At the r²SCAN level, CaGaAlSe2S2 [No. 4] (biaxial ε_∥ = +0.8%, (010) plane) shows an ε_⊥ (normal to the (010) plane) of -0.365 %.